PBEsol predicts that As randomly substituted for Cu in cubic copper (Cu) [Fm-3m] (12.0 defects per 100 lattice sites) has a shortest distance from As to the nearest As of 2.63 Å, a shortest distance from As to the nearest Cu of 2.38 Å and a shortest distance from Cu to the nearest Cu of 2.43 Å.